formula & space group & case & method & result \\
\hline
rhombohedral Mg2CoCuO6 & R3, No. 146 & - & PET-OMat-S (machine-learned potential) & C44 63.01 GPa; polycrystalline Poisson's ratio ν (Hill average) 0.324; aggregate compressional wave velocity VP 7.149 km/s; transverse acoustic velocity vT in polycrystalline form 3.650 km/s; elastic-constant Debye temperature TD 569.2 K \\
tetragonal Mg2Y3 & P4/mmm, No. 123 & - & PET-MAD-S 1.6 (machine-learned potential) & C44 39.82 GPa; polycrystalline Poisson's ratio ν (Hill average) 0.255; aggregate compressional wave velocity VP 4.407 km/s; transverse acoustic velocity vT in polycrystalline form 2.528 km/s; elastic-constant Debye temperature TD 272.1 K \\
tetragonal MgHgPb2As4 & I-4, No. 82 & - & WC & C44 22.44 GPa; polycrystalline Poisson's ratio ν (Hill average) 0.341; aggregate compressional wave velocity VP 3.212 km/s; transverse acoustic velocity vT in polycrystalline form 1.579 km/s; elastic-constant Debye temperature TD 169.8 K \\
hexagonal InPbSb & P6_3mc, No. 186 & - & MACE-MPA-0 (machine-learned potential) & C44 17.29 GPa; polycrystalline Poisson's ratio ν (Hill average) 0.296; aggregate compressional wave velocity VP 2.257 km/s; transverse acoustic velocity vT in polycrystalline form 1.214 km/s; elastic-constant Debye temperature TD 126.1 K \\
Sc4IrCu3 & P4/mmm & - & MACE-MPA-0 (machine-learned potential) & C44 52.19 GPa; polycrystalline Poisson's ratio ν (Hill average) 0.287; aggregate compressional wave velocity VP 4.824 km/s; transverse acoustic velocity vT in polycrystalline form 2.634 km/s; elastic-constant Debye temperature TD 339.1 K \\
trigonal V3WSi2C6 & P3m1, No. 156 & - & MACE-MPA-0 (machine-learned potential) & C44 46.43 GPa; polycrystalline Poisson's ratio ν (Hill average) 0.346; aggregate compressional wave velocity VP 6.795 km/s; transverse acoustic velocity vT in polycrystalline form 3.296 km/s; elastic-constant Debye temperature TD 489.9 K \\
trigonal V2Ta4C3N3 & P3m1, No. 156 & in the V2W4C3N3 lattice & PET-OMat-S (machine-learned potential) & C44 174.2 GPa; polycrystalline Poisson's ratio ν (Hill average) 0.270; aggregate compressional wave velocity VP 7.239 km/s; transverse acoustic velocity vT in polycrystalline form 4.066 km/s; elastic-constant Debye temperature TD 624.7 K \\
tetragonal TaCoRh6 & P4/mmm, No. 123 & - & SevenNet-l3i5 (machine-learned potential) & C44 109.9 GPa; polycrystalline Poisson's ratio ν (Hill average) 0.351; aggregate compressional wave velocity VP 5.266 km/s; transverse acoustic velocity vT in polycrystalline form 2.521 km/s; elastic-constant Debye temperature TD 348.0 K \\
InAlB2P4 & I-42m & - & MACE-MPA-0 (machine-learned potential) & C44 39.31 GPa; polycrystalline Poisson's ratio ν (Hill average) 0.314; Vickers hardness (empirical model) 5.084 GPa; aggregate compressional wave velocity VP 5.915 km/s; transverse acoustic velocity vT in polycrystalline form 3.081 km/s; elastic-constant Debye temperature TD 400.6 K \\
In2Al5As6P & R3m & - & MACE-MPA-0 (machine-learned potential) & C44 25.06 GPa; polycrystalline Poisson's ratio ν (Hill average) 0.320; Vickers hardness (empirical model) 4.498 GPa; aggregate compressional wave velocity VP 5.258 km/s; transverse acoustic velocity vT in polycrystalline form 2.703 km/s; elastic-constant Debye temperature TD 309.9 K \\
tetragonal Al2SSe2 & I4_1md, No. 109 & - & SevenNet-0 (machine-learned potential) & C44 13.44 GPa; polycrystalline Poisson's ratio ν (Hill average) 0.298; aggregate compressional wave velocity VP 3.742 km/s; transverse acoustic velocity vT in polycrystalline form 2.006 km/s; elastic-constant Debye temperature TD 219.9 K \\
PtPdIn4 & P4/mmm & - & PET-OMat-S (machine-learned potential) & C44 26.90 GPa; polycrystalline Poisson's ratio ν (Hill average) 0.345; aggregate compressional wave velocity VP 3.433 km/s; transverse acoustic velocity vT in polycrystalline form 1.670 km/s; elastic-constant Debye temperature TD 197.5 K \\
rhombohedral Ti3Co4Cu & R-3m, No. 166 & - & PET-OMat-S (machine-learned potential) & C44 36.97 GPa; polycrystalline Poisson's ratio ν (Hill average) 0.381; aggregate compressional wave velocity VP 5.574 km/s; transverse acoustic velocity vT in polycrystalline form 2.448 km/s; elastic-constant Debye temperature TD 354.8 K \\
PtPd6Cd & P4/mmm & - & PET-OMat-S (machine-learned potential) & C44 62.13 GPa; polycrystalline Poisson's ratio ν (Hill average) 0.375; aggregate compressional wave velocity VP 4.140 km/s; transverse acoustic velocity vT in polycrystalline form 1.850 km/s; elastic-constant Debye temperature TD 247.4 K \\
trigonal CsRbSnF6 & P312, No. 149 & - & SevenNet-l3i5 (machine-learned potential) & C44 7.01 GPa; polycrystalline Poisson's ratio ν (Hill average) 0.314; aggregate compressional wave velocity VP 2.684 km/s; transverse acoustic velocity vT in polycrystalline form 1.397 km/s; elastic-constant Debye temperature TD 159.1 K \\
tetragonal YHf4Fe5 & P4/mmm, No. 123 & - & PET-OMat-S (machine-learned potential) & C44 52.65 GPa; polycrystalline Poisson's ratio ν (Hill average) 0.295; aggregate compressional wave velocity VP 4.625 km/s; transverse acoustic velocity vT in polycrystalline form 2.492 km/s; elastic-constant Debye temperature TD 329.2 K \\
rhombohedral Au3Cu2 & R-3m, No. 166 & - & EAM (force field) & C44 29.84 GPa; polycrystalline Poisson's ratio ν (Hill average) 0.407; aggregate compressional wave velocity VP 3.543 km/s; transverse acoustic velocity vT in polycrystalline form 1.401 km/s; elastic-constant Debye temperature TD 190.6 K \\
BaPbRuGe2 & I4mm & - & SevenNet-l3i5 (machine-learned potential) & C44 15.94 GPa; polycrystalline Poisson's ratio ν (Hill average) 0.383; aggregate compressional wave velocity VP 3.389 km/s; transverse acoustic velocity vT in polycrystalline form 1.477 km/s; elastic-constant Debye temperature TD 170.5 K \\
tetragonal Ag2FeCuP2O8 & P-4, No. 81 & - & r2SCAN & C44 20.59 GPa; largest local magnetic moment (spin contribution) 3.630 μ_B; polycrystalline Poisson's ratio ν (Hill average) 0.353 \\
tetragonal Au4Ag4Ge & I4/mmm, No. 139 & - & MACE-MPA-0 (machine-learned potential) & C44 30.02 GPa; polycrystalline Poisson's ratio ν (Hill average) 0.411; aggregate compressional wave velocity VP 2.998 km/s; transverse acoustic velocity vT in polycrystalline form 1.167 km/s; elastic-constant Debye temperature TD 150.1 K \\
trigonal Ta2TiSi3C6 & P3m1, No. 156 & - & PET-OMat-S (machine-learned potential) & C44 43.33 GPa; polycrystalline Poisson's ratio ν (Hill average) 0.314; aggregate compressional wave velocity VP 6.747 km/s; transverse acoustic velocity vT in polycrystalline form 3.514 km/s; elastic-constant Debye temperature TD 508.5 K \\
trigonal Pt2ZnGa2 & P-3m1, No. 164 & - & PET-OMat-S (machine-learned potential) & C44 47.14 GPa; polycrystalline Poisson's ratio ν (Hill average) 0.345; aggregate compressional wave velocity VP 4.017 km/s; transverse acoustic velocity vT in polycrystalline form 1.955 km/s; elastic-constant Debye temperature TD 255.5 K \\
Ta4Cr2C3 & P3m1 & - & PET-OMat-S (machine-learned potential) & C44 75.96 GPa; polycrystalline Poisson's ratio ν (Hill average) 0.294; aggregate compressional wave velocity VP 5.422 km/s; transverse acoustic velocity vT in polycrystalline form 2.929 km/s; elastic-constant Debye temperature TD 417.8 K \\
KAg2PCl6 & R3 & - & PET-MAD-S 1.6 (machine-learned potential) & C44 1.73 GPa; polycrystalline Poisson's ratio ν (Hill average) 0.404; aggregate compressional wave velocity VP 1.919 km/s; transverse acoustic velocity vT in polycrystalline form 0.769 km/s; elastic-constant Debye temperature TD 85.44 K \\
rhombohedral Cd3Zn2Se4Te & R3m, No. 160 & - & PET-OMAD-S+D3(BJ) (machine-learned potential) & C44 14.65 GPa; polycrystalline Poisson's ratio ν (Hill average) 0.364; aggregate compressional wave velocity VP 3.663 km/s; transverse acoustic velocity vT in polycrystalline form 1.696 km/s; elastic-constant Debye temperature TD 192.0 K \\
tetragonal Zr5Cu3 & P4/mmm, No. 123 & - & MACE-MPA-0 (machine-learned potential) & C44 56.93 GPa; polycrystalline Poisson's ratio ν (Hill average) 0.337; aggregate compressional wave velocity VP 4.704 km/s; transverse acoustic velocity vT in polycrystalline form 2.335 km/s; elastic-constant Debye temperature TD 292.1 K \\
RbYBiH & R3m & on the lattice of RbInBiH & PET-OMAD-S (machine-learned potential) & C44 12.22 GPa; polycrystalline Poisson's ratio ν (Hill average) 0.413; aggregate compressional wave velocity VP 2.405 km/s; transverse acoustic velocity vT in polycrystalline form 0.927 km/s; elastic-constant Debye temperature TD 99.34 K \\
LuVN2 & P63/mmc & on the lattice of LuNbN2 & PET-OMAD-S (machine-learned potential) & C44 100.7 GPa; polycrystalline Poisson's ratio ν (Hill average) 0.179; aggregate compressional wave velocity VP 5.942 km/s; transverse acoustic velocity vT in polycrystalline form 3.714 km/s; elastic-constant Debye temperature TD 543.0 K \\
hexagonal ZrFe6P4 & P-6m2, No. 187 & - & SevenNet-0 (machine-learned potential) & C44 51.12 GPa; polycrystalline Poisson's ratio ν (Hill average) 0.383; aggregate compressional wave velocity VP 5.575 km/s; transverse acoustic velocity vT in polycrystalline form 2.424 km/s; elastic-constant Debye temperature TD 361.8 K \\
Al6NP4As & P3m1 & - & GFN1-xTB (tight binding) & C44 28.07 GPa; polycrystalline Poisson's ratio ν (Hill average) 0.297; Vickers hardness (empirical model) 5.022 GPa; aggregate compressional wave velocity VP 6.667 km/s; transverse acoustic velocity vT in polycrystalline form 3.583 km/s; elastic-constant Debye temperature TD 438.7 K \\
hexagonal ordered Si0.5Sn0.5 & P6_3mc, No. 186 & - & LDA & C44 34.61 GPa; polycrystalline Poisson's ratio ν (Hill average) 0.231; Vickers hardness (empirical model) 6.559 GPa; aggregate compressional wave velocity VP 5.132 km/s; transverse acoustic velocity vT in polycrystalline form 3.036 km/s; elastic-constant Debye temperature TD 338.6 K \\
tetragonal GdSb2O4Cl & P4/mmm, No. 123 & - & MACE-MPA-0 (machine-learned potential) & C44 15.20 GPa; polycrystalline Poisson's ratio ν (Hill average) 0.309; aggregate compressional wave velocity VP 4.429 km/s; transverse acoustic velocity vT in polycrystalline form 2.328 km/s; elastic-constant Debye temperature TD 307.1 K \\